DFT results

the study of a defect in HSE06 (with r2SCAN+rVV10's lattice and size correction) run on ScSBr [R3m, #160], F(S) finished: F's donor level below the conduction-band bottom, by HSE06 = 0.47 eV, defect's deepest level by HSE06, from the nearer band edge = 0.47 eV